{"compound": "orthorhombic ScAlN₂ (010) [wurtzite (10-10)]/rock-salt CdO (100)", "method": "r2SCAN+rVV10", "work of separation [J/m2]": 1.76, "shortest nearest-neighbor distance across the interface [angstrom]": 2.13, "interface dipole potential [eV]": -0.206}
{"compound": "cubic YB₆ (110)/trigonal Zr₅Te₆ (112̄0), fit 2", "method": "r2SCAN+rVV10", "work of separation [J/m2]": 2.11, "shortest nearest-neighbor distance across the interface [angstrom]": 2.30, "ΔΦ (film relative to the substrate) [eV]": 1.82}
{"compound": "I4/mmm Gd2BiO2(001) on F-43m ZnSe(100), fit 2", "method": "r2SCAN+rVV10", "shortest nearest-neighbor distance across the interface [angstrom]": 3.16, "interface dipole potential [eV]": -2.26}
{"compound": "hexagonal Mg (0001)/rhombohedral Bi₂Te₂Se (0001)", "method": "r2SCAN+rVV10", "shortest nearest-neighbor distance across the interface [angstrom]": 2.93, "interface dipole potential [eV]": -0.354}